{"compound": "Sr₃PBr₃", "space_group": "Pm3̄m", "method": "SCAN+rVV10", "calculated energy gap [eV]": 1.79}
{"compound": "Cu₂NiO₂", "space_group": "P3̄m1", "method": "BLYP", "magnetization M [Bohr magnetons per atom]": 0.18}